Relaxed structures from a DFT study of interstitial O near the interface of Al2SiO5 on GaN(0001)

They can include metastable forms and reference structures, such as a clean host or a free molecule. Learned potentials proposed many of the starting structures, and made any amorphous part.

A periodic cell (Al30Ga75H4N75O77Si15, charge +2, net moment 2 μB), relaxed in r2SCAN:
276
Lattice="11.4785 0 0 -0.4415 11.47 0 0.5053 -0.5656 23.5528" pbc="T T T"
N 3.594 0.94 0.009
N 8.09 5.57 0.049
N 10.292 7.863 0.047
N 7.253 8.635 0.007
N 1.004 10.153 0.025
N 0.474 1.68 0.051
N 2.703 3.983 0.097
N 9.392 10.893 0.06
Ga 8.467 0.742 0.474
Ga 5.394 1.503 0.464
Ga 7.589 3.753 0.515
Ga 4.525 4.538 0.543
Ga 3.636 7.567 0.478
Ga 5.86 9.852 0.525
Ga 10.691 3.024 0.621
Ga 1.411 5.327 0.585
Ga 9.887 6.023 0.581
Ga 6.725 6.856 0.565
Ga 0.59 8.354 0.635
Ga 2.827 10.569 0.558
Ga 2.245 2.193 0.652
Ga 8.947 9.101 0.691
Ga -0.323 11.392 0.695
N 8.479 0.706 2.466
N 5.4 1.45 2.456
N 7.615 3.759 2.493
N 6.762 6.841 2.528
N 3.602 7.608 2.483
N 5.856 9.897 2.503
N 2.759 10.646 2.535
N 2.296 2.205 2.604
N 10.696 2.996 2.58
N 4.523 4.528 2.581
N 1.424 5.319 2.57
N 9.836 6.054 2.554
N 0.568 8.35 2.577
N 8.964 9.121 2.614
N -0.336 11.396 2.621
Ga 2.736 4.013 3.011
Ga 4.972 6.383 3.041
Ga 6.727 0.196 3.144
Ga 5.867 3.216 3.09
Ga 8.054 5.544 3.147
Ga 4.086 9.375 3.139
Ga 3.655 0.938 3.17
Ga 0.522 1.713 3.222
Ga 8.918 2.48 3.152
Ga 11.137 4.78 3.19
Ga 1.893 7.09 3.201
Ga 10.28 7.833 3.206
Ga 7.175 8.622 3.166
Ga 1.011 10.132 3.212
Ga 9.358 10.915 3.199
N 4.971 6.417 4.993
N 6.723 0.203 5.115
N 3.632 0.966 5.145
N 8.921 2.478 5.122
N 5.833 3.228 5.077
O 2.748 4.003 5.122
N 8.045 5.53 5.122
N 7.175 8.626 5.126
N 4.074 9.393 5.115
N 0.542 1.717 5.179
N 11.161 4.761 5.15
N 1.888 7.06 5.163
N 10.277 7.834 5.162
N 0.995 10.131 5.17
N 9.371 10.909 5.151
Ga 4.597 4.62 5.387
Ga 6.735 6.843 5.723
Ga 11.57 -0.091 5.814
Ga 8.486 0.698 5.782
Ga 5.397 1.455 5.772
Ga 2.287 2.143 5.83
Ga 10.679 2.983 5.782
Ga 7.598 3.746 5.754
Ga 1.391 5.328 5.807
Ga 9.814 6.048 5.76
Ga 3.65 7.62 5.761
Ga 0.557 8.354 5.815
Ga 8.939 9.117 5.774
Ga 5.839 9.883 5.763
Ga 2.755 10.633 5.807
N 4.569 4.994 7.299
N 8.5 0.682 7.738
N 5.39 1.374 7.721
N 10.692 2.973 7.734
N 7.582 3.719 7.718
N 1.437 5.255 7.737
N 9.815 6.031 7.704
N 6.75 6.84 7.683
N 3.618 7.642 7.715
N 8.949 9.098 7.73
N 5.83 9.844 7.724
N 11.553 -0.124 7.779
N 2.24 2.143 7.776
N 0.57 8.34 7.769
N 2.727 10.632 7.773
N 4.35 3.988 8.035
Ga 6.74 0.135 8.349
Ga 8.037 5.53 8.313
Ga 3.631 0.907 8.438
Ga 0.462 1.643 8.412
Ga 8.947 2.46 8.385
Ga 11.111 4.761 8.368
Ga 5.008 6.556 8.426
Ga 1.894 7.059 8.4
Ga 10.273 7.818 8.359
Ga 7.195 8.607 8.357
Ga 4.057 9.386 8.428
Ga 9.348 10.857 8.431
Ga 5.976 3.013 8.497
Ga 2.48 3.877 8.549
Ga 0.98 10.124 8.474
N 8.063 5.532 10.232
N 6.709 0.205 10.267
N 8.946 2.478 10.341
N 11.155 4.746 10.309
N 4.931 6.242 10.325
N 1.887 7.035 10.323
N 10.299 7.802 10.292
N 7.138 8.552 10.292
N 3.632 0.901 10.399
N 0.486 1.671 10.367
N 5.838 3.214 10.385
N 2.68 3.975 10.446
N 4.063 9.288 10.378
N 9.3 10.842 10.407
N 0.97 10.16 10.484
Ga 7.62 3.788 10.902
Ga 9.82 6.037 10.866
Ga 6.72 6.765 10.903
Ga 5.842 9.86 10.908
Ga 8.434 0.697 10.98
Ga 5.399 1.405 11.009
Ga 2.262 2.153 10.951
Ga 10.693 2.996 11.003
Ga 4.488 4.48 11.044
Ga 1.395 5.308 11.025
Ga 0.569 8.313 10.95
Ga 8.903 9.004 11.015
Ga 11.472 -0.086 11.076
Ga 3.622 7.513 11.121
Ga 2.8 10.566 11.14
H 9.001 8.629 12.489
O 6.016 10.356 12.602
O 7.57 3.826 12.734
O 9.776 5.672 12.7
O 6.821 6.396 12.678
O 0.958 8.184 12.747
O 8.341 1.076 12.837
O 5.448 1.79 12.842
O 2.216 2.059 12.789
O 11.075 0.362 12.916
O 11.093 3.152 12.893
O 4.158 4.149 12.912
O 1.151 5.455 12.897
O 3.558 7.04 12.881
O 3.309 10.422 12.894
Al 7.111 2.249 13.438
Al 11.101 4.824 13.533
Al 8.183 5.43 13.533
Al 0.591 1.768 13.553
Al 3.855 2.216 13.64
Al 2.154 6.639 13.82
Al 9.491 0.168 13.902
O 8.13 10.077 14.021
Si 6.442 10.076 14.098
Si 0.545 8.816 14.182
Al 6.333 7.041 14.289
O 1.32 10.204 14.436
Si 2.865 10.777 14.395
Si 4.28 4.75 14.452
O 10.483 8.862 14.463
O 8.108 7.024 14.621
O 5.914 8.649 14.61
O 3.448 0.873 14.668
O 5.568 5.58 14.844
O 8.822 4.467 14.865
Al 8.83 8.619 14.865
O 6.467 -0.271 15.148
O 7.134 2.419 15.099
O 4.085 3.243 15.145
O 2.957 5.507 15.106
O 1.163 7.547 15.082
O 0.774 1.752 15.221
O 11.213 5.256 15.298
O 9.721 0.765 15.468
O 3.552 10.262 15.85
Si 9.779 4.766 16.061
Al 0.105 6.771 16.443
O 8.625 9.216 16.435
Al 5.616 -0.362 16.648
Al 1.077 0.854 16.603
Si 6.689 2.457 16.591
O 5.321 1.539 16.849
Al 3.644 2.415 16.782
O 10.114 3.392 16.907
O 0.764 10.604 16.88
Al 9.504 1.368 17.021
O 1.777 3.526 17.01
Al 2.783 5.059 16.983
O 9.688 6.136 16.962
O 6.632 3.915 17.228
O 2.703 0.997 17.323
O 1.469 6.2 17.425
O 11.159 8.171 17.395
Al 2.661 10.652 17.4
O 7.79 1.625 17.537
O 3.899 6.638 17.686
O 6.709 6.813 17.726
O 6.534 10.145 17.749
Al 0.245 3.26 17.753
O 4.027 3.913 17.75
Si 8.145 9.713 17.84
O 11.312 1.406 17.907
Si 0.392 9.444 17.971
O 9.374 -0.271 18.227
Al 8.428 6.761 18.229
O 2.027 9.078 18.196
O 4.217 10.828 18.213
Al 2.419 7.353 18.438
Si 5.321 6.928 18.518
Al 5.579 4.112 18.593
O 8.43 8.465 18.85
O 11.329 4.116 19.225
Al 5.449 10.091 19.211
O 11.245 10.2 19.218
Al 10.751 0.152 19.26
O 8.818 5.33 19.272
O 4.962 8.327 19.293
Al 7.54 1.742 19.38
O 9.161 2.562 19.474
O 5.39 5.612 19.549
O 6.201 2.837 19.642
Si 9.747 4.113 19.68
O 7.102 0.095 19.944
O 2.081 6.979 20.04
O 10.683 0.912 20.906
O 5.364 10.049 21.075
O 1.757 -0.351 21.292
O 1.423 2.579 21.298
O 10.099 3.842 21.311
O 2.341 4.737 21.299
O 9.402 7.307 21.281
O 6.368 7.509 21.329
O 2.939 9.063 21.345
O 8.062 9.888 21.329
O 7.654 1.971 21.351
O 4.613 2.615 21.427
O 0.242 8.665 21.44
Al 9.432 2.155 21.518
Si 6.242 2.944 21.494
Al 0.459 4.243 21.51
O 6.697 4.487 21.503
Al 5.678 5.89 21.471
O 0.304 6.041 21.459
Si 2.421 6.366 21.478
O 4.059 6.693 21.507
Al 4.62 8.453 21.478
Si 6.77 10.827 21.46
Al 7.948 8.164 21.646
Al 0.833 1.004 21.742
Al 3.053 3.216 21.783
Si 10.887 7.33 21.837
Si 1.53 9.609 21.794
H 4.047 0.376 22.54
H 8.575 5.008 22.58
H 9.9 10.253 22.593
N 7.19 -0.325 23.241
N 9.474 1.948 23.419
N 6.324 2.707 23.424
N 2.316 6.542 23.356
N 11.699 4.184 23.489
N 5.485 5.738 23.532
N 4.642 8.764 23.464

A periodic cell (Al30Ga75H4N75O77Si15, charge +2, net moment 2 μB), relaxed in r2SCAN:
276
Lattice="11.4785 0 0 -0.4415 11.47 0 0.5053 -0.5656 23.5528" pbc="T T T"
N 3.586 0.916 0.001
N 0.458 1.66 0.043
N 10.281 7.847 0.046
N 7.237 8.61 0.021
N 0.993 10.136 0.025
N 2.688 3.963 0.093
N 8.07 5.556 0.056
N 9.377 10.87 0.061
Ga 8.455 0.723 0.476
Ga 5.383 1.484 0.461
Ga 7.576 3.735 0.515
Ga 4.51 4.517 0.544
Ga 3.628 7.542 0.492
Ga 5.848 9.832 0.535
Ga 2.232 2.166 0.636
Ga 10.679 3.009 0.611
Ga 1.392 5.313 0.571
Ga 9.871 6.006 0.574
Ga 6.7 6.834 0.586
Ga 0.579 8.336 0.633
Ga 2.817 10.547 0.561
Ga 8.934 9.08 0.697
Ga -0.338 11.372 0.691
N 8.466 0.686 2.467
N 5.392 1.43 2.453
N 7.604 3.743 2.492
N 1.399 5.309 2.55
N 9.815 6.042 2.547
N 3.603 7.574 2.506
N 5.844 9.877 2.515
N 2.754 10.619 2.539
N 2.28 2.169 2.582
N 10.684 2.979 2.569
N 4.5 4.497 2.584
N 6.729 6.815 2.554
N 0.558 8.333 2.576
N 8.945 9.098 2.621
N -0.352 11.372 2.616
Ga 2.696 3.985 2.977
Ga 6.716 0.178 3.149
Ga 8.908 2.462 3.147
Ga 5.858 3.197 3.088
Ga 4.95 6.333 3.093
Ga 3.647 0.917 3.162
Ga 0.507 1.69 3.208
Ga 11.116 4.765 3.176
Ga 8.04 5.528 3.153
Ga 1.881 7.071 3.199
Ga 10.27 7.816 3.205
Ga 7.158 8.598 3.18
Ga 4.078 9.346 3.152
Ga 1.001 10.115 3.211
Ga 9.344 10.894 3.199
O 2.643 3.961 5.019
N 6.714 0.185 5.123
N 3.633 0.949 5.139
N 8.914 2.461 5.113
N 5.835 3.212 5.072
N 11.126 4.75 5.132
N 8.034 5.523 5.126
N 4.939 6.309 5.08
N 7.154 8.592 5.141
N 4.07 9.35 5.132
N 0.522 1.693 5.165
N 1.88 7.049 5.162
N 10.272 7.825 5.162
N 0.993 10.121 5.168
N 9.359 10.89 5.151
Ga 4.492 4.504 5.385
Ga 11.56 -0.107 5.81
Ga 8.481 0.686 5.781
Ga 5.397 1.453 5.771
Ga 2.269 2.118 5.801
Ga 10.671 2.97 5.772
Ga 7.604 3.739 5.752
Ga 1.345 5.325 5.782
Ga 9.798 6.044 5.759
Ga 6.713 6.807 5.754
Ga 3.646 7.572 5.789
Ga 0.554 8.347 5.813
Ga 8.927 9.099 5.775
Ga 5.832 9.866 5.774
Ga 2.757 10.613 5.805
N 3.998 4.363 7.268
N 8.505 0.684 7.737
N 5.394 1.476 7.726
N 10.721 2.971 7.724
N 7.684 3.726 7.712
N 1.361 5.293 7.712
N 9.816 6.053 7.703
N 6.759 6.856 7.71
N 3.658 7.565 7.743
N 8.96 9.106 7.731
N 5.832 9.869 7.734
N 11.565 -0.117 7.775
N 2.26 2.151 7.751
N 0.588 8.354 7.768
N 2.754 10.632 7.772
N 4.984 4.659 8.01
Ga 6.733 0.177 8.347
Ga 8.059 5.549 8.324
Ga 3.653 0.927 8.425
Ga 0.488 1.65 8.403
Ga 8.989 2.451 8.384
Ga 2.469 3.926 8.43
Ga 11.086 4.768 8.367
Ga 1.897 7.061 8.404
Ga 10.288 7.83 8.359
Ga 7.205 8.627 8.364
Ga 4.068 9.36 8.429
Ga 9.358 10.864 8.428
Ga 6.055 3.1 8.491
Ga 5.059 6.542 8.541
Ga 0.998 10.136 8.47
N 8.084 5.553 10.247
N 6.724 0.227 10.266
N 8.971 2.488 10.34
N 2.749 4.008 10.334
N 11.177 4.756 10.308
N 1.912 7.053 10.327
N 10.318 7.814 10.291
N 7.162 8.579 10.302
N 3.654 0.921 10.384
N 0.517 1.691 10.355
N 5.861 3.24 10.38
N 4.966 6.307 10.436
N 4.078 9.306 10.377
N 9.324 10.86 10.403
N 0.989 10.174 10.477
Ga 2.298 2.196 10.905
Ga 7.649 3.803 10.909
Ga 9.847 6.05 10.877
Ga 0.586 8.327 10.947
Ga 5.856 9.883 10.907
Ga 8.453 0.71 10.979
Ga 5.418 1.434 10.993
Ga 10.717 3.005 10.999
Ga 4.526 4.516 11.046
Ga 1.434 5.314 10.99
Ga 6.766 6.802 10.952
Ga 8.93 9.026 11.016
Ga 11.497 -0.067 11.067
Ga 2.817 10.592 11.126
Ga 3.633 7.555 11.169
H 9.032 8.639 12.488
O 6.026 10.364 12.606
O 7.599 3.832 12.738
O 9.806 5.678 12.713
O 6.866 6.405 12.716
O 0.949 8.186 12.744
O 8.364 1.084 12.837
O 5.467 1.811 12.829
O 2.243 2.099 12.751
O 11.102 0.376 12.906
O 11.115 3.158 12.886
O 4.165 4.175 12.903
O 1.191 5.448 12.873
O 3.561 7.092 12.926
O 3.322 10.431 12.878
Al 7.131 2.256 13.434
Al 0.625 1.779 13.533
Al 11.143 4.828 13.52
Al 3.871 2.23 13.622
Al 8.216 5.435 13.55
Al 2.159 6.64 13.83
Al 9.519 0.177 13.901
O 8.15 10.089 14.014
Si 6.463 10.085 14.099
Si 0.553 8.824 14.179
Al 6.368 7.043 14.327
O 1.342 10.204 14.43
Si 2.882 10.784 14.38
Si 4.287 4.761 14.451
O 10.495 8.901 14.464
O 3.456 0.883 14.641
O 5.949 8.656 14.619
O 8.145 7.031 14.654
O 8.81 4.465 14.891
O 5.571 5.59 14.856
Al 8.847 8.637 14.87
O 7.145 2.413 15.096
O 4.097 3.247 15.132
O 2.957 5.504 15.108
O 1.155 7.545 15.078
O 6.486 -0.266 15.151
O 0.804 1.757 15.201
O 11.222 5.249 15.287
O 9.748 0.769 15.471
O 3.567 10.274 15.838
Si 9.795 4.761 16.063
Al 0.103 6.771 16.445
O 8.637 9.243 16.434
Al 5.627 -0.366 16.646
Al 1.082 0.861 16.591
Si 6.697 2.452 16.587
O 5.328 1.535 16.84
Al 3.659 2.41 16.765
O 10.127 3.394 16.919
O 0.771 10.609 16.872
Al 9.509 1.363 17.026
O 1.769 3.53 17.018
Al 2.782 5.055 16.984
O 9.714 6.13 16.968
O 6.638 3.907 17.228
O 2.711 0.999 17.306
O 1.469 6.201 17.423
O 11.162 8.178 17.387
Al 2.667 10.654 17.386
O 7.792 1.613 17.534
O 4.03 3.905 17.74
O 3.899 6.628 17.684
O 6.713 6.806 17.719
Al 0.249 3.258 17.774
Si 8.149 9.713 17.843
O 6.536 10.138 17.752
O 11.32 1.404 17.907
Si 0.399 9.447 17.961
O 9.373 -0.269 18.236
Al 8.434 6.754 18.224
O 2.034 9.077 18.183
O 4.22 10.823 18.207
Al 2.423 7.352 18.436
Si 5.324 6.917 18.513
Al 5.579 4.099 18.589
O 8.437 8.458 18.841
Al 5.444 10.079 19.21
O 11.255 10.201 19.211
Al 10.757 0.149 19.258
O 11.328 4.102 19.258
O 8.815 5.319 19.265
O 4.962 8.315 19.286
Al 7.536 1.724 19.379
O 9.156 2.548 19.469
O 5.394 5.601 19.543
O 6.196 2.82 19.637
Si 9.733 4.1 19.685
O 7.096 0.076 19.949
O 2.073 6.972 20.035
O 10.677 0.902 20.905
O 5.352 10.032 21.076
O 1.754 -0.366 21.292
O 7.646 1.957 21.348
O 1.416 2.563 21.29
O 10.073 3.831 21.316
O 2.329 4.724 21.291
O 9.389 7.291 21.284
O 6.356 7.493 21.335
O 8.05 9.863 21.336
O 4.603 2.607 21.421
O 0.229 8.655 21.439
O 2.93 9.044 21.351
Al 9.422 2.14 21.522
Si 6.233 2.929 21.491
Al 0.445 4.229 21.485
O 6.69 4.472 21.501
Al 5.668 5.873 21.471
O 0.296 6.032 21.455
Si 2.412 6.355 21.472
O 4.05 6.675 21.501
Al 4.612 8.435 21.486
Si 6.76 10.805 21.463
Al 0.826 0.988 21.737
Al 7.935 8.141 21.661
Al 3.042 3.204 21.778
Si 10.875 7.318 21.836
Si 1.52 9.594 21.794
H 4.043 0.342 22.532
H 8.544 4.999 22.588
H 9.882 10.229 22.594
N 7.179 -0.346 23.243
N 9.46 1.928 23.42
N 6.311 2.689 23.422
N 2.308 6.528 23.353
N 11.682 4.168 23.474
N 5.471 5.715 23.532
N 4.631 8.739 23.474

A periodic cell (Al30Ga75H4N75O77Si15, charge +1, net moment 1 μB), relaxed in r2SCAN:
276
Lattice="11.4785 0 0 -0.4415 11.47 0 0.5053 -0.5656 23.5528" pbc="T T T"
N 3.581 0.93 0.019
N 0.459 1.67 0.05
N 10.28 7.854 0.048
N 7.231 8.613 0.024
N 0.993 10.138 0.019
N 9.371 10.875 0.05
N 2.688 3.97 0.087
N 8.068 5.561 0.065
Ga 8.452 0.729 0.475
Ga 5.383 1.5 0.474
Ga 7.565 3.742 0.528
Ga 3.632 7.545 0.512
Ga 5.843 9.838 0.54
Ga 10.669 3.02 0.608
Ga 4.51 4.527 0.551
Ga 1.4 5.312 0.592
Ga 9.871 6.012 0.585
Ga 6.693 6.837 0.603
Ga 0.58 8.339 0.64
Ga 2.815 10.553 0.562
Ga 2.232 2.19 0.662
Ga 8.93 9.084 0.698
Ga -0.342 11.372 0.678
N 8.465 0.691 2.46
N 5.396 1.452 2.46
N 7.585 3.75 2.5
N 4.508 4.509 2.547
N 3.611 7.57 2.521
N 5.841 9.884 2.512
N 2.753 10.621 2.533
N 2.278 2.197 2.617
N 10.664 2.997 2.554
N 1.417 5.305 2.571
N 9.824 6.044 2.553
N 6.72 6.815 2.566
N 0.561 8.337 2.579
N 8.941 9.097 2.617
N -0.358 11.363 2.595
Ga 2.743 4.013 3.048
Ga 6.714 0.187 3.15
Ga 8.891 2.471 3.146
Ga 5.831 3.229 3.14
Ga 4.946 6.309 3.146
Ga 3.657 0.917 3.152
Ga 0.47 1.692 3.169
Ga 11.129 4.77 3.19
Ga 8.043 5.532 3.162
Ga 1.884 7.075 3.216
Ga 10.271 7.821 3.213
Ga 7.152 8.6 3.183
Ga 4.077 9.349 3.162
Ga 1.002 10.122 3.216
Ga 9.338 10.893 3.197
N 6.715 0.186 5.113
N 3.64 0.951 5.12
N 0.457 1.684 5.096
N 8.896 2.468 5.104
N 5.812 3.236 5.106
O 2.747 4.005 5.113
N 11.161 4.752 5.145
N 8.052 5.527 5.125
N 4.94 6.303 5.111
N 7.152 8.598 5.137
N 4.067 9.366 5.135
N 9.349 10.882 5.141
N 1.879 7.054 5.17
N 10.276 7.83 5.164
N 0.997 10.133 5.171
Ga 2.233 2.137 5.615
Ga 11.548 -0.108 5.804
Ga 8.481 0.689 5.777
Ga 5.403 1.456 5.777
Ga 10.649 2.978 5.766
Ga 7.593 3.745 5.758
Ga 4.586 4.548 5.779
Ga 1.389 5.316 5.822
Ga 9.82 6.042 5.77
Ga 6.722 6.813 5.754
Ga 3.648 7.586 5.795
Ga 0.558 8.355 5.821
Ga 8.921 9.095 5.78
Ga 5.832 9.872 5.781
Ga 2.76 10.635 5.825
N 1.828 2.112 7.466
N 8.531 0.684 7.726
N 5.475 1.454 7.714
N 10.59 3.014 7.709
N 7.572 3.757 7.707
N 4.561 4.576 7.697
N 1.471 5.261 7.744
N 9.858 6.039 7.709
N 6.735 6.813 7.7
N 3.655 7.571 7.737
N 8.927 9.07 7.731
N 5.838 9.868 7.736
N 11.514 -0.172 7.766
N 0.586 8.371 7.77
N 2.771 10.644 7.792
Ga 6.782 0.18 8.346
Ga 8.071 5.543 8.306
Ga 0.241 1.624 8.396
Ga 8.869 2.49 8.38
Ga 5.819 3.255 8.38
Ga 11.163 4.748 8.372
Ga 4.998 6.335 8.408
Ga 1.895 7.084 8.404
Ga 10.288 7.827 8.36
Ga 7.166 8.582 8.365
Ga 4.087 9.323 8.438
Ga 9.325 10.82 8.434
N 2.712 2.321 8.464
Ga 1.004 10.16 8.485
Ga 3.881 0.807 8.568
Ga 2.892 4.225 8.553
N 8.09 5.558 10.229
N 6.757 0.228 10.262
N 0.462 1.69 10.318
N 8.945 2.502 10.334
N 5.814 3.273 10.322
N 11.19 4.765 10.312
N 1.903 7.076 10.328
N 10.319 7.822 10.292
N 7.165 8.579 10.303
N 4.971 6.278 10.357
N 4.099 9.287 10.383
N 9.326 10.849 10.411
N 3.741 0.842 10.499
N 2.784 4.116 10.471
N 1.006 10.187 10.49
Ga 2.319 2.207 10.693
Ga 7.604 3.809 10.861
Ga 9.848 6.049 10.856
Ga 6.744 6.794 10.898
Ga 0.587 8.344 10.947
Ga 5.868 9.891 10.907
Ga 8.472 0.717 10.98
Ga 5.474 1.46 11.002
Ga 10.701 3.019 10.989
Ga 1.433 5.339 11.029
Ga 8.927 9.017 11.02
Ga 11.505 -0.061 11.059
Ga 4.546 4.546 11.12
Ga 3.655 7.523 11.123
Ga 2.849 10.553 11.184
H 9.029 8.63 12.494
O 2.252 2.107 12.637
O 6.037 10.415 12.601
O 7.591 3.848 12.706
O 9.799 5.694 12.698
O 6.833 6.402 12.68
O 0.944 8.203 12.749
O 8.392 1.107 12.844
O 5.504 1.84 12.834
O 11.121 0.382 12.899
O 11.107 3.171 12.877
O 1.169 5.474 12.909
O 3.572 7.038 12.888
O 3.331 10.251 12.927
O 4.202 4.163 12.954
Al 7.155 2.281 13.432
Al 0.674 1.802 13.468
Al 11.12 4.837 13.521
Al 8.203 5.447 13.511
Al 3.857 2.245 13.56
Al 2.176 6.643 13.829
Al 9.546 0.195 13.893
O 8.161 10.108 14.008
Si 6.47 10.106 14.088
Si 0.554 8.827 14.185
Al 6.348 7.048 14.285
Si 2.878 10.756 14.374
O 3.471 0.859 14.544
Si 4.297 4.75 14.489
O 10.498 8.86 14.504
O 1.318 10.222 14.451
O 8.124 7.036 14.619
O 5.949 8.667 14.581
O 8.815 4.481 14.858
O 5.575 5.601 14.877
Al 8.833 8.637 14.855
O 0.836 1.776 15.148
O 7.174 2.416 15.102
O 4.077 3.227 15.141
O 2.966 5.508 15.129
O 1.185 7.56 15.085
O 6.495 -0.269 15.167
O 11.208 5.274 15.293
O 9.786 0.754 15.478
O 3.555 10.288 15.852
Si 9.775 4.779 16.051
Al 0.104 6.787 16.429
O 8.599 9.232 16.424
Al 1.061 0.868 16.54
Al 5.611 -0.362 16.646
Si 6.693 2.453 16.582
O 5.322 1.539 16.836
Al 3.65 2.426 16.764
O 10.109 3.404 16.899
O 0.752 10.623 16.883
Al 9.501 1.366 17.017
O 1.758 3.543 17.019
Al 2.768 5.067 16.99
O 9.679 6.141 16.963
O 6.626 3.909 17.224
O 2.697 1.009 17.263
O 1.455 6.213 17.429
O 11.151 8.183 17.388
Al 2.649 10.67 17.387
O 7.787 1.617 17.535
O 4.021 3.915 17.745
O 3.885 6.638 17.696
O 6.697 6.812 17.73
Al 11.709 3.268 17.756
Si 8.133 9.714 17.837
O 6.52 10.144 17.759
O 11.31 1.413 17.886
Si 0.384 9.455 17.964
O 9.366 -0.269 18.229
Al 8.42 6.76 18.224
O 2.019 9.088 18.187
O 4.202 10.839 18.216
Al 2.407 7.362 18.444
Si 5.311 6.925 18.524
Al 5.574 4.107 18.59
O 8.43 8.464 18.838
Al 10.751 0.16 19.247
O 11.315 4.113 19.236
Al 5.429 10.091 19.215
O 11.239 10.205 19.216
O 8.806 5.329 19.272
O 4.95 8.325 19.293
Al 7.53 1.732 19.38
O 9.15 2.558 19.467
O 5.382 5.605 19.549
O 6.191 2.827 19.634
Si 9.73 4.11 19.682
O 7.087 0.084 19.951
O 2.064 6.979 20.044
O 10.674 0.912 20.898
O 5.344 10.041 21.081
O 1.746 -0.36 21.293
O 7.644 1.965 21.343
O 1.411 2.571 21.291
O 10.079 3.837 21.313
O 2.325 4.731 21.292
O 9.385 7.303 21.287
O 6.352 7.501 21.331
O 2.928 9.055 21.344
O 8.039 9.868 21.336
O 4.599 2.612 21.414
O 0.226 8.658 21.437
Al 9.418 2.149 21.52
Si 6.23 2.936 21.496
Al 0.445 4.239 21.505
O 6.689 4.479 21.495
Al 5.666 5.88 21.484
O 0.286 6.036 21.456
Si 2.413 6.36 21.48
O 4.047 6.683 21.499
Al 4.607 8.441 21.49
Si 6.752 10.814 21.467
Al 0.822 0.997 21.742
Al 7.928 8.147 21.667
Al 3.039 3.21 21.78
Si 10.872 7.324 21.84
Si 1.518 9.598 21.792
H 4.034 0.368 22.551
H 8.54 5.006 22.597
H 9.868 10.23 22.583
N 7.173 -0.336 23.245
N 9.453 1.937 23.416
N 6.307 2.698 23.411
N 2.31 6.529 23.36
N 11.686 4.179 23.481
N 5.47 5.724 23.522
N 4.627 8.742 23.474
